First-principles data

Calculations on O solute occupying an interstitial site at a Σ75 (3 -4 0)/(2 -11 10) asymmetric boundary in bcc Mo, θ = 52.2° (stability rank 1 (of 142 sites, from the most stable down) by ML interatomic potential, 0.67 solute atoms per nm² of area) with GGA-PBEsol (remark: not checked against measurements) yield an energy of segregation from the most favorable bulk Mo site (negative for exothermic segregation) of -2.85 eV.